Computed values

According to transition-state theory on RPBE//r²SCAN+rVV10, the etch step *ReF5 + *F → ReF6(g) (the Re is an adatom, and takes F from the terrace) on Re(0001) with 8.6 F per nm² on its terrace (1.05 nm² cell) (remark: not checked against measurements; the products lie above the transition state) has a log10 of the barrier-crossing rate constant in s⁻¹ at 25 °C of -11.0, a log10 of the barrier-crossing rate constant in s⁻¹ at 250 °C of -0.9 and a log10 of the barrier-crossing rate constant in s⁻¹ at 600 °C of 4.4.
According to r²SCAN on r²SCAN+rVV10 geometries, the reaction Ga-O + H2O → Ga-OH + H-O of one molecule with one Ga-O bond in Ga2O3 with an amorphous structure (at one 1.84 Å bond picked as typical, with the attacked Ga bonded to 5 O, and the leaving O to 3 Ga at angles of 99° and 129° to the bond) (remark: barely checked against measurements; a learned potential made the glass; other bonds change too; probably about 0.2 eV too low, to judge by coupled cluster on molecules; the search is unsure in glasses with a metal; includes the molecule's move from another atom, where it may react more easily; the attacked bond doesn't fully break) has an E_TS − E(lowest state of the molecule beside the bond) of 1.85 eV.
At the r²SCAN+rVV10 level, the reaction [C2H2N3]* + MoO2Cl2 → Cl* + [C2H2N3]MoO2Cl at a full inhibitor layer of 1,2,4-triazole (bound by triazole + NH2* → C2H2N3* + NH3; 3.4 per nm²), less one molecule per cell, on a-Si3N4 with 4.3 NH2/nm² and 4.3 NH/nm² (1.16 nm² cell) (remark: one patch of a glass that a learned potential made; the slab has a lower form) shows a Mo–N distance between the reacting atoms in the transition state of 2.38 angstrom, a Cl–Si distance between the reacting atoms in the transition state of 2.33 angstrom, a Mo–Cl distance between the reacting atoms in the transition state of 2.63 angstrom and a N–Si distance between the reacting atoms in the transition state of 2.36 angstrom.
At the RPBE ΔSCF on r²SCAN+rVV10 geometries level, a surface Mo atom (bonded to 10 Mo, and to Cl of the adsorbate; level with the adsorbate-free surface's top heavy atom; one of 2 alike) beside reacted MoO2Cl2 (split into ClMo (on Mo), 2 × O (on Mo) and Cl (on Mo)) on bare (110)-oriented molybdenum surface (coverage 0.89 per nm²) (remark: its lab check passed, but had no case like this; other products may be lower) shows a Mo 3d5/2 core-level binding energy relative to E_F (calibrated against one experimental peak) of 227.64 eV and a ΔE_B(Mo 3d5/2) relative to the substrate line of -0.26 eV.